First-principles data

Formula & Space group & Theory & Real dielectric function ε$_1$(633 nm) & Im(ε) at 633 nm \\
\hline
MgSn & Amm2 & r²SCAN & -27 & 17 \\